| Compound | Symmetry | Case | Functional | Electron affinity χ [eV] |
|---|---|---|---|---|
| Lu4S5O(100) surface | C2, #5 | 14.7 Å film | DFT-r2SCAN | 2.9 |